Simulation summary

r²SCAN predicts that K2BC3N3 (Fdd2, no. 43) has a mass per unit volume of 1.74 g/cm3, a ΔE vs. competing phases of 344 meV/atom and a cohesive energy of 5.31 eV per atom. Experimentally, K2BC3N3 (orthorhombic) has a density of 1.749 g/cm³ (150 K, calculated from X-ray cell).
r²SCAN predicts that LaBiFe2O6 (R3, no. 146) has a net magnetic moment μ of 0.00 Bohr magnetons per atom.
r2SCAN+rVV10 gives Mo2MnIr9 (P63/mmc, no. 194) an E_f of -0.31 eV per atom.
r²SCAN predicts that the (010) surface plane of KFeS2 (C2/c, no. 15) has a surface energy γ of 0.13 J/m^2.
r2SCAN+D4 predicts that Lu2SiBr2 (P-3m1, no. 164) has a net magnetic moment μ of 0.00 Bohr magnetons per atom.
G0W0 from HSE06 predicts that Fe2ScVO6 (R3) (start: HSE06) has an E_g (G0W0/HSE06) of 2.22 eV, a minimum direct quasiparticle gap within a single spin channel (G_0W_0, HSE06 starting point) of 2.25 eV, a spin splitting of the conduction band edge (HSE06+G0W0) of 1.89 eV and a VBM exchange splitting ΔE_ex (G₀W₀/HSE06) of 1.71 eV.
GGA-PBEsol predicts that Mo9Ge (C2/m, no. 12) has a net magnetic moment μ of 0.00 Bohr magnetons per atom.
r²SCAN predicts that MgAl2SiC3 (Pnma) has a mean atomic volume of 11.0 A^3/atom.
r²SCAN gives SrCo2NbN3 (P21/c, no. 14) a highest magnetic moment on any atom of 1.33 Bohr magnetons, a saturation magnetic polarisation J_s of 0.00 T, a magnitude of the spin polarization at the Fermi level of 0.00 % and an energy by which FM order is favored over the best competing order of -20 meV per magnetic atom.
r2SCAN+U gives MgO a net magnetic moment μ of 0.00 Bohr magnetons per atom.
r²SCAN predicts that Fe3CoAl4 (P4/mmm, no. 123) has a highest magnetic moment on any atom of 2.19 Bohr magnetons, a saturation magnetic polarisation J_s of 0.00 T, a magnitude of the spin polarization at the Fermi level of 0.00 % and an energy by which FM order is favored over the best competing order of -47 meV per magnetic atom.
r²SCAN predicts that LaYCrO6 (Cc) has a calculated smallest direct gap of 2.21 eV.
r2SCAN+U gives Ti15VO24 (P1, no. 1) a mean atomic volume of 10.8 A^3/atom.
r2SCAN+U gives La4Co3IO14 (P1, no. 1) a mass per unit volume of 6.14 g/cm3 and a ΔE vs. competing phases of 129 meV/atom.
PBEsol+DMFT at 600 K predicts that V7CrGa4N4 (C2/m) has a proportion of states on the magnetic ions at the poorer edge of the DMFT band gap, defined as 0 if the gap is absent or set by a broad band of 0.00 %.
r2SCAN+rVV10 gives BaMgCo4P4 (P4/mmm) an incompressibility of 112 GPa.